We ran r2SCAN0 on the neutral point defect V_Se in CsHSe [P-1, #2] (36-atom cell) and found that its calculated widest DOS gap near the Fermi level EF is 4.378 eV and its calculated E_LUMO − E_HOMO is 4.378 eV.
We ran r2SCAN on the tetragonal InAgSe2(110) surface (4.3 Å film) and found that its electron affinity is 3.89 eV.
When the point defect Cu_Ni (site 3 of 3) in Ni3Pt3Fe4Mn2 [P4mm, #99] (8.33% Cu) is calculated with PBEsol, the density of states N(E) averaged over approximately EF ± 0.4 eV is 0.953 states/eV per atom and the spin polarization around the Fermi energy is -27.69 %.
When the neutral point defect Au_i in ZnAg7Au3 [P3, #143] (33-atom cell, from the pure elements) is calculated with MACE-MPA-0 (machine-learned potential), the formation energy E_f is -0.62 eV.